DFT results

According to DFT-HSE06, Mg on Zr's site next to Si on Zr's site in monoclinic ZrO2 (space group P21/c) (in its lowest form at each charge) (remark: not checked against measurements) has a lowest diagonal component of the elastic dipole tensor in its principal axes, for charge state -2 and a Fermi level at the valence band edge (positive if it swells the crystal) of -9.2 eV, a second-largest principal value of the elastic dipole tensor P<sub>ij</sub> at q = -2 with the Fermi level at the valence band edge (positive sign for expansion) of 2.3 eV and a maximum principal elastic dipole, charge -2, E<sub>F</sub> − E<sub>VBM</sub> = 0 (positive for expansion) of 7.2 eV.
At the DFT-HSE06 level, the V<sub>N</sub>-Y<sub>Al</sub> associate in wurtzite AlN (space group P6<sub>3</sub>mc, hexagonal) (in its lowest form at each charge) (remark: not checked against measurements) shows a lowest diagonal component of the elastic dipole tensor in its principal axes, for charge state +1 and a Fermi level at the valence band edge (positive if it swells the crystal) of 8.4 eV, a second-largest principal value of the elastic dipole tensor P<sub>ij</sub> at q = +1 with the Fermi level at the valence band edge (positive sign for expansion) of 11.7 eV and a maximum principal elastic dipole, charge +1, E<sub>F</sub> − E<sub>VBM</sub> = 0 (positive for expansion) of 15.6 eV.
According to DFT-r2SCAN, N on O's site next to interstitial Na in α-quartz SiO2 (space group P3221) (in its lowest form at each charge) (remark: the supercell may bias an open shell's anisotropy; not checked against measurements) has a lowest diagonal component of the elastic dipole tensor in its principal axes, for charge state +1 and a Fermi level at the valence band edge (positive if it swells the crystal) of 0.8 eV, a second-largest principal value of the elastic dipole tensor P<sub>ij</sub> at q = +1 with the Fermi level at the valence band edge (positive sign for expansion) of 2.8 eV and a maximum principal elastic dipole, charge +1, E<sub>F</sub> − E<sub>VBM</sub> = 0 (positive for expansion) of 8.7 eV.
At the DFT-HSE06 level, the Cl<sub>O</sub>-Ca<sub>Ga</sub> associate in monoclinic Ga<sub>2</sub>O<sub>3</sub> (in its lowest form at each charge) (remark: the supercell may bias an open shell's anisotropy; not checked against measurements) shows a lowest diagonal component of the elastic dipole tensor in its principal axes, for charge state +2 and a Fermi level at the valence band edge (positive if it swells the crystal) of 17.9 eV, a second-largest principal value of the elastic dipole tensor P<sub>ij</sub> at q = +2 with the Fermi level at the valence band edge (positive sign for expansion) of 23.9 eV and a maximum principal elastic dipole, charge +2, E<sub>F</sub> − E<sub>VBM</sub> = 0 (positive for expansion) of 27.0 eV.
According to DD-r²SCAN, the F<sub>i</sub>-C<sub>i</sub> associate in 4H-SiC (space group P6<sub>3</sub>mc, hexagonal) (in its lowest form at each charge) (remark: the spin is unsure; not checked against measurements) has a lowest diagonal component of the elastic dipole tensor in its principal axes, for charge state -1 and a Fermi level at the valence band edge (positive if it swells the crystal) of 17.5 eV, a second-largest principal value of the elastic dipole tensor P<sub>ij</sub> at q = -1 with the Fermi level at the valence band edge (positive sign for expansion) of 24.5 eV and a maximum principal elastic dipole, charge -1, E<sub>F</sub> − E<sub>VBM</sub> = 0 (positive for expansion) of 35.1 eV.
According to DFT-r2SCAN, the point defect Ti<sub>i</sub> in wurtzite BeO (in the lowest form on its migration path) (remark: the supercell may bias an open shell's anisotropy; not checked against measurements) has a lowest diagonal component of the elastic dipole tensor in its principal axes, for charge state +2 and a Fermi level at the valence band edge (positive if it swells the crystal) of 24.6 eV, a second-largest principal value of the elastic dipole tensor P<sub>ij</sub> at q = +2 with the Fermi level at the valence band edge (positive sign for expansion) of 24.8 eV and a maximum principal elastic dipole, charge +2, E<sub>F</sub> − E<sub>VBM</sub> = 0 (positive for expansion) of 32.6 eV.
According to DFT-r2SCAN, the Si<sub>B</sub>-Si<sub>B</sub> associate in c-BN (in its lowest form at each charge) (remark: not checked against measurements) has a lowest principal value of the force dipole tensor at defect charge q = 0 (positive when it dilates the crystal) of 27.7 eV, an intermediate eigenvalue of the elastic dipole tensor in charge state 0 (positive for lattice expansion) of 39.0 eV and a maximum eigenvalue of the elastic dipole tensor P<sub>ij</sub> for q = 0 (positive = expansive) of 40.1 eV.
According to DD-r²SCAN, the P<sub>N</sub>-Be<sub>Ga</sub> associate in wurtzite GaN (in its lowest form at each charge) (remark: not checked against measurements) has a lowest diagonal component of the elastic dipole tensor in its principal axes, for charge state +1 and a Fermi level at the valence band edge (positive if it swells the crystal) of -3.2 eV, a second-largest principal value of the elastic dipole tensor P<sub>ij</sub> at q = +1 with the Fermi level at the valence band edge (positive sign for expansion) of 12.0 eV and a maximum principal elastic dipole, charge +1, E<sub>F</sub> − E<sub>VBM</sub> = 0 (positive for expansion) of 19.0 eV.
According to DD-r²SCAN, the Zr<sub>Al</sub>-Ge<sub>Al</sub> associate in sapphire (Al<sub>2</sub>O<sub>3</sub>) (in its lowest form at each charge) (remark: the supercell may bias an open shell's anisotropy; not checked against measurements) has a lowest diagonal component of the elastic dipole tensor in its principal axes, for charge state -1 and a Fermi level at the valence band edge (positive if it swells the crystal) of 20.6 eV, a second-largest principal value of the elastic dipole tensor P<sub>ij</sub> at q = -1 with the Fermi level at the valence band edge (positive sign for expansion) of 51.5 eV and a maximum principal elastic dipole, charge -1, E<sub>F</sub> − E<sub>VBM</sub> = 0 (positive for expansion) of 51.5 eV.
According to DFT-r2SCAN, the point defect As<sub>i</sub> in sinoite (Si<sub>2</sub>N<sub>2</sub>O) (in the lowest form on its migration path) (remark: a rival form or path lies close; not checked against measurements) has a lowest diagonal component of the elastic dipole tensor in its principal axes, for charge state +1 and a Fermi level at the valence band edge (positive if it swells the crystal) of 0.3 eV, a second-largest principal value of the elastic dipole tensor P<sub>ij</sub> at q = +1 with the Fermi level at the valence band edge (positive sign for expansion) of 5.4 eV and a maximum principal elastic dipole, charge +1, E<sub>F</sub> − E<sub>VBM</sub> = 0 (positive for expansion) of 11.7 eV.
At the DD-r²SCAN level, the Sc<sub>Hf</sub>-Sc<sub>Hf</sub> associate in m-HfO<sub>2</sub> (in its lowest form at each charge) (remark: not checked against measurements) shows a lowest principal value of the force dipole tensor at defect charge q = 0 (positive when it dilates the crystal) of -4.0 eV, an intermediate eigenvalue of the elastic dipole tensor in charge state 0 (positive for lattice expansion) of 0.3 eV and a maximum eigenvalue of the elastic dipole tensor P<sub>ij</sub> for q = 0 (positive = expansive) of 5.4 eV.
According to DD-r²SCAN, the S<sub>Si</sub>-B<sub>Si</sub> associate in diamond cubic Si (space group Fd-3m, cubic) (in its lowest form at each charge) has a lowest diagonal component of the elastic dipole tensor in its principal axes, for charge state +1 and a Fermi level at the valence band edge (positive if it swells the crystal) of -10.8 eV, a second-largest principal value of the elastic dipole tensor P<sub>ij</sub> at q = +1 with the Fermi level at the valence band edge (positive sign for expansion) of -10.8 eV and a maximum principal elastic dipole, charge +1, E<sub>F</sub> − E<sub>VBM</sub> = 0 (positive for expansion) of 0.6 eV.